Calculated properties

compound & space group & case & theory & remark & result \\
\hline
C54-TiSi2(001), restructured from the clean surface, after adsorbing 0.6 S per nm² & - & 1.57 nm² supercell & RPBE//r²SCAN+rVV10 & a rebuilt layer, which a real surface needn't reach & work function 4.33 eV; change in work function from the unmodified surface 0.03 eV \\
cubic tantalum nitride & Fm-3m, No. 225 & unsupported 1.09-nm-thick nanosheet with (110) faces, made, number of atomic layers N = 7 & RPBE on rescaled r²SCAN geometries & this method missed its lab check on elements' work functions & work function 4.05 eV \\
tetragonal zirconium trialuminide & I4/mmm, No. 139 & unsupported 2-nm-thick nanosheet with (101) faces, made, D0₂₃ structure, symmetric Al-terminated slab of 41 layers, cut 0.49 Å above the next Al atomic plane & r2SCAN meta-GGA & this method missed its lab check on elements' work functions & work function 4.70 eV \\
AlF adlayer on the Al-terminated NiAl(100) surface & - & supercell area of 1.0 nm² & rev-vdW-DF2 & - & work function (1.0 per nm²) 5.08 eV; mean Bader charge per adsorbate (1.0 per nm²) -0.04 e; work function (4.0 per nm²) 4.48 eV; mean Bader charge per adsorbate (4.0 per nm²) 0.02 e; work function (8.0 per nm²) 4.55 eV; work function (10.0 per nm²) 4.11 eV \\
cubic platinum dialuminide & Fm-3m, No. 225 & unsupported Ø 0.76 nm nanowire with [110] axial orientation, made, 11 atoms/cell, cell formula Al7Pt4 & RPBE on rescaled r²SCAN geometries & this method missed its lab check on elements' work functions; run without spin, though it may be magnetic & work function 4.12 eV \\
orthorhombic palladium monosilicide & Pnma, No. 62 & unsupported 1.12-nm-thick nanosheet with (100) faces, made, 16 atomic layers, Si termination top and bottom, bulk-truncated d12(Si–Pd) = 0.97 Å & r2SCAN meta-GGA & this method missed its lab check on elements' work functions & work function 4.89 eV \\
Ni & Fm-3m & free-standing 0.48 nm diameter [100] nanowire, 6 atoms per repeat & DFT (PBEsol) & this method missed its lab check on elements' work functions & work function 4.45 eV \\
hexagonal cobalt & P63/mmc, No. 194 & unsupported Ø 1.34 nm nanowire with [0001] axial orientation, made, 54 atoms per unit cell & RPBE on rescaled PBEsol geometries & this method missed its lab check on elements' work functions & work function 4.28 eV \\
BH/Ir(100) & - & supercell area of 1.19 nm² & rev-vdW-DF2 & - & work function (7.6 per nm²) 6.00 eV; mean Bader charge per adsorbate (7.6 per nm²) 0.19 e; work function (10.1 per nm²) 6.12 eV; mean Bader charge per adsorbate (10.1 per nm²) 0.22 e; work function (13.4 per nm²) 6.24 eV; mean Bader charge per adsorbate (13.4 per nm²) 0.25 e \\
an adlayer of CN on Rh(100) & - & 1.16 nm² cell & rev-vdW-DF2 & lies above a mixture of thinner and denser layers in rev-vdW-DF2 & work function (7.7 per nm²) 6.88 eV; mean Bader charge per adsorbate (7.7 per nm²) -0.52 e; work function (11.2 per nm²) 8.52 eV; mean Bader charge per adsorbate (11.2 per nm²) -0.39 e; work function (12.0 per nm²) 8.95 eV; mean Bader charge per adsorbate (12.0 per nm²) -0.37 e \\
OsSi & Pm-3m & free-standing 0.73 nm thick (100) film, 5 atomic layers, both faces Si-terminated & RPBE on rescaled r²SCAN geometries & this method missed its lab check on elements' work functions & work function 4.95 eV \\
initially clean ZrN(100) after adsorption of 7.2 O atoms per nm² & - & 0.84 nm² supercell & r²SCAN+rVV10 & a rebuilt layer, which a real surface needn't reach; the slab may be too thin & work function 4.00 eV; change in work function from the unmodified surface 1.72 eV \\
tetragonal diplatinum silicide & I4/mmm, No. 139 & unsupported 0.61-nm-thick nanosheet with (112) faces, made, number of atomic layers N = 3 & r2SCAN meta-GGA & this method missed its lab check on elements' work functions & work function 5.15 eV \\
S-covered W(110) at a coverage of 10.6 S atoms/nm², starting from the clean surface & - & 0.85 nm² supercell & r²SCAN+rVV10 & this method missed its lab check on level shifts & work function 5.05 eV; change in work function from the unmodified surface 0.11 eV \\
initially bare Mo(211), after adsorbing 2.1 N per nm² & - & 0.97 nm² cell & rev-vdW-DF2//r²SCAN+rVV10 & its electronic state is in doubt; r2SCAN+rVV10 missed its lab check on level shifts; r2SCAN+rVV10's magnetism here may be an artefact & work function 4.45 eV; change in work function from the unmodified surface 0.10 eV \\
adlayer of Me-amd on Co/Si-terminated CoSi2(110) & - & 1.62 nm² cell, Me-amd: N,N'-dimethylacetamidinate & rev-vdW-DF2 & - & work function (0.6 per nm²) 4.18 eV; mean Bader charge per adsorbate (0.6 per nm²) -0.63 e; work function (1.2 per nm²) 3.52 eV; mean Bader charge per adsorbate (1.2 per nm²) -0.67 e; work function (1.9 per nm²) 3.03 eV; mean Bader charge per adsorbate (1.9 per nm²) -0.70 e \\